When Mg₃Cd₃Pt₄Au₂ (I4/mmm) is calculated with r2SCAN, the density of states within about 0.4 eV of the Fermi level is 0.264 states/eV per atom and the highest zone-centre vibration of the computed cell is 263.6 cm⁻¹. We ran PBEsol on MgPb₅SSe₅ (P2/m) (ε_biax = +4.5% in the (001) plane) (remark: without LO-TO splitting) and found that its highest zone-center phonon frequency is 195 cm-1. When Co₇Al₂ (P3̄m1) is calculated with HSE06 (remark: doubtful), the volume is 12.0 Å³/atom. We ran HSE06 on YZn2Ge (P4/mmm) (+0.8% biaxial strain in the (001) plane) and found that its calculated band gap is 0.00 eV. We ran PBEsol on Ti₃NbGa₂N₂ (P3m1) and found that its volume is 13.0 Å³/atom. When Cd₂PbZnSe₄ (I4̄2m) is calculated with PBEsol, the static dielectric constant is 12.1. When Pd₅Ag₃ (Cmmm) (uniaxial strain ∥ [010]: +1.6%, transverse dimensions constant) is calculated with EAM (force field), the lowest optical phonon at the zone centre (negative if imaginary) is 76.46 cm⁻¹. We ran HSE06 on Ge₅Si₃ (Pm) and found that its calculated band gap is 0.77 eV. We ran PBEsol on Hf₂FeRh (P4/mmm) and found that its volume is 15.9 Å³/atom. When Ca2CdSe3 (Immm) is calculated with r2SCAN, the mean electron effective mass is 0.30 m_e. When RuSn2 (I4/mcm) (+1% biaxial strain in the (110) plane) is calculated with HSE06 (remark: without LO-TO splitting), the highest zone-center phonon frequency is 230 cm-1. When MnSeF (P3m1) is calculated with r2SCAN+rVV10 (remark: without LO-TO splitting), the highest zone-center phonon frequency is 313 cm-1.